{"compound": "La3TeO3", "space_group": "R-3, No. 148", "method": "r²SCAN", "density [g/cm³]": 5.950, "mean distance to the nearest neighbour [Å]": 2.521, "lattice constant a [Å]": 7.112, "lattice constant c [Å]": 22.64, "mean distance from the Te site to its 6 nearest neighbours [Å]": 3.298}
{"compound": "1T-VTe2", "space_group": "P-3m1, No. 164", "system": "AFM stacking of FM (10-10) layers", "method": "rev-vdW-DF2", "density [g/cm³]": 6.849, "mean distance to the nearest neighbour [Å]": 2.693}